Computed values

SbAs9Cl26 (space group P1) by derived from the Bethe-Salpeter equation (on r2SCAN's bands) and from G0W0 with the Bethe-Salpeter equation (from r2SCAN) => S–T gap normalized to the singlet excitation energy 60 %